formula; space group; theory; average volume per atom [Å³/atom]
K₂TlInCl₈; I-4, #82; PET-OMAD-S (machine-learned potential); 29.9
NbBSe; R-3m, #166; r²SCAN+D3(BJ); 15.0